Simulation summary

[PBEsol+DMFT] Ti3Ru (space group Fm-3m), (110) surface, 4.4 Å film: maximum dynamically screened moment of a d shell in the paramagnetic state = 0.878 μ_B, largest unscreened (instantaneous) d-shell local moment = 1.840 μ_B, quasiparticle mass enhancement 1/Z = 1.544
[PBEsol+DMFT] CoO6RuSr (space group P312, #149): maximum dynamically screened moment of a d shell in the paramagnetic state = 0.849 μ_B, largest unscreened (instantaneous) d-shell local moment = 1.835 μ_B
[PBEsol+DMFT] LaCo2SiP (space group I4mm), (100) surface, 5.9 Å film: maximum dynamically screened moment of a d shell in the paramagnetic state = 0.192 μ_B, largest unscreened (instantaneous) d-shell local moment = 1.387 μ_B, quasiparticle mass enhancement 1/Z = 1.286
[PBEsol+DMFT] Ca2MnIr4P3 (space group P-4m2) (remark: not the ground state): maximum dynamically screened moment of a d shell in the paramagnetic state = 3.344 μ_B, largest unscreened (instantaneous) d-shell local moment = 3.540 μ_B
[PBEsol+DMFT] Ba2LiO6Ru (space group Fm-3m, #225), point defect Ca_Ba, substituted fraction x = 1/8: maximum dynamically screened moment of a d shell in the paramagnetic state = 0.455 μ_B, largest unscreened (instantaneous) d-shell local moment = 1.744 μ_B
[PBEsol+DMFT] VNi2Ga (space group Fm-3m): maximum dynamically screened moment of a d shell in the paramagnetic state = 0.411 μ_B, largest unscreened (instantaneous) d-shell local moment = 1.928 μ_B, quasiparticle mass enhancement 1/Z = 1.450
[PBEsol+DMFT] Ba3FeNb2O9 (space group P-3m1, #164): maximum dynamically screened moment of a d shell in the paramagnetic state = 3.827 μ_B, largest unscreened (instantaneous) d-shell local moment = 3.858 μ_B
[PBEsol+DMFT] CuMn3S8Sn2 (space group R3m, #160), point defect Cu_S^{0} (4-fold site), supercell of 28 atoms: maximum dynamically screened moment of a d shell in the paramagnetic state = 2.822 μ_B, largest unscreened (instantaneous) d-shell local moment = 3.165 μ_B
[PBEsol+DMFT] Rb2VCl4Br2 (space group I4/mmm), (101) surface, 11.5 Å film: maximum dynamically screened moment of a d shell in the paramagnetic state = 1.095 μ_B, largest unscreened (instantaneous) d-shell local moment = 1.694 μ_B
[PBEsol+DMFT] In2IrRh (space group Fm-3m, #225), (110) surface plane, 9.1-Å-thick slab: maximum dynamically screened moment of a d shell in the paramagnetic state = 0.103 μ_B, largest unscreened (instantaneous) d-shell local moment = 1.165 μ_B, quasiparticle mass enhancement 1/Z = 1.075
[PBEsol+DMFT] Al2Mn2V3 (space group R-3m, #166), (10-11) surface plane, 7.0-Å-thick slab: maximum dynamically screened moment of a d shell in the paramagnetic state = 2.706 μ_B, largest unscreened (instantaneous) d-shell local moment = 3.102 μ_B
[PBEsol+DMFT] FeRuSnZr (space group F-43m, #216), (110) surface plane, 6.7-Å-thick slab: maximum dynamically screened moment of a d shell in the paramagnetic state = 1.845 μ_B, largest unscreened (instantaneous) d-shell local moment = 2.341 μ_B, quasiparticle mass enhancement 1/Z = 2.637